Computed values

Bi2Pt2SrZr in R3m, biaxially strained by +2.25% in the (0001) plane; PET-MAD-S 1.6 (machine-learned potential); volume 26.6 Å³ per atom
CuRu3 in R-3m; SevenNet-l3i5 (machine-learned potential); volume 13.8 Å³ per atom